tetragonal TlInSe2 (I4/mcm), Zn substituting for In, 1 in 8 by DFT (r2SCAN) => energy of substitution 0.98 eV
lanthanum orthoantimonate (Pbcn, No. 60), Ta dopant on a Sb site (TaSb), on 1 of 8 sublattice sites by DFT (PBEsol) => energy of substitution -5.19 eV
ordered Ge0.375Si0.625 (R3m, No. 160), P dopant on a Si site (PSi) (site 2 of 5), on 1 of 20 sublattice sites by DFT (LDA) (remark: doubtful: it includes the strain energy of another functional's geometry) => energy of substitution 0.29 eV
BaSrTi2O6 (P4mm), F substituting for O (site 3 of 4), 1 in 18 by DFT (PBEsol) => energy of substitution -0.60 eV
InGa2AlAs4 (R3m), Sb substituting for As (next to 4 Ga), 1 in 16 by r²SCAN+rVV10 (remark: doubtful: it includes the strain energy of another functional's geometry) => energy of substitution 0.61 eV
In2GaAsSb2 (P3m1, No. 156), Sn dopant on a Sb site (SnSb) (next to 1 Ga and 3 In), on 1 of 8 sublattice sites by DFT (r2SCAN) => energy of substitution 0.80 eV
γ-germanium nitride, vanadium dopant on a Ge site (4-fold site), on 1 of 12 sublattice sites by DFT (LDA) => energy of substitution -0.52 eV
SnSi5Ge6 (Pm, No. 6), Ga dopant on a Si site (GaSi) (site 4 of 5), on 1 of 10 sublattice sites by MACE-MPA-0 (machine-learned potential) => energy of substitution 0.04 eV
HfZr2CN2 (P-3m1, No. 164), B dopant on a C site (BC), on 1 of 4 sublattice sites by RPBE (remark: doubtful: it includes the strain energy of another functional's geometry) => energy of substitution 0.82 eV
Pt4Ni4Ge3Si5 (Pm, No. 6), Cu dopant on a Ni site (CuNi) (next to 4 Pt and 6 Si), on 1 of 8 sublattice sites by rev-vdW-DF2 (remark: doubtful: it includes the strain energy of another functional's geometry) => energy of substitution 1.17 eV
beta-HGaO2 (Pmn21, No. 31), Mg dopant on a Ga site (MgGa), on 1 of 8 sublattice sites by DFT (r2SCAN) => energy of substitution 0.48 eV
hexagonal yttrium oxide (P-3m1, No. 164), La dopant on an Y site (LaY), on 1 of 18 sublattice sites by DFT (PBE) => energy of substitution 0.48 eV
ordered Ge0.25Si0.75O2 (Cmmm, No. 65), N dopant on an O site (NO) (site 1 of 3), on 1 of 16 sublattice sites by rVV10 (remark: doubtful: it includes the strain energy of another functional's geometry) => energy of substitution 4.53 eV
ZrMoS4 (P-6m2, No. 187), vanadium dopant on a Zr site, on 1 of 4 sublattice sites by SevenNet-0 (machine-learned potential) (remark: doubtful: it includes the strain energy of another functional's geometry) => energy of substitution 1.29 eV
ordered AlSe0.75S0.25 (P3m1, No. 156), Cd dopant on an Al site (CdAl) (site 2 of 4), on 1 of 16 sublattice sites by PET-OMat-S+D3(BJ) (machine-learned potential) => energy of substitution 1.02 eV
ordered Sb2Se1.5Te1.5, S dopant on a Te site (STe) (site 3 of 3) in a sheet, on 1 of 6 sublattice sites by DFT (PBEsol) => energy of substitution -0.14 eV
cubic strontium disilicide, Al dopant on a Si site (AlSi), on 1 of 16 sublattice sites by PET-MAD-S 1.6 (machine-learned potential) => energy of substitution 0.09 eV
Nb2Mo2SSe7 (P3m1, No. 156), P dopant on a Se site (PSe) (site 5 of 7), on 1 of 21 sublattice sites by PBE+D3(BJ) => energy of substitution 1.25 eV
lanthanum aluminate (Imma, No. 74), Sn dopant on an Al site (SnAl), on 1 of 8 sublattice sites by PBE+D3(BJ) (remark: doubtful: it includes the strain energy of another functional's geometry) => energy of substitution 7.95 eV
BiSbSe2Te, I dopant on a Te site (ITe) in a sheet, on 1 of 7 sublattice sites by SevenNet-l3i5+D3(BJ) (machine-learned potential) => energy of substitution -0.59 eV
BiSb5Te6 (P3m1, No. 156), S dopant on a Te site (STe) (site 1 of 6), on 1 of 18 sublattice sites by PBE+D3 (remark: doubtful: it includes the strain energy of another functional's geometry) => energy of substitution 0.00 eV
ordered Ge0.5Si0.5O2 (Cmmm, No. 65), Al dopant on a Si site (AlSi), on 1 of 4 sublattice sites by DFT (PBEsol) => energy of substitution 0.98 eV
Hf3ZrS5Se3 (Cm, No. 8), vanadium dopant on a Hf site (next to 4 S and 2 Se), on 1 of 6 sublattice sites by PBE+D3(BJ) => energy of substitution 2.75 eV
Ti2NbMoN4 (P-3m1, No. 164), Sb dopant on a Mo site (SbMo), on 1 of 4 sublattice sites by DFT (PBEsol) => energy of substitution 5.07 eV